DFT results

r2SCAN gives MgZr6Sb2 (space group P-62m) a real relative permittivity (n² − k²) at 633 nm of 0.22 and an imaginary part of the dielectric function at 633 nm of 20.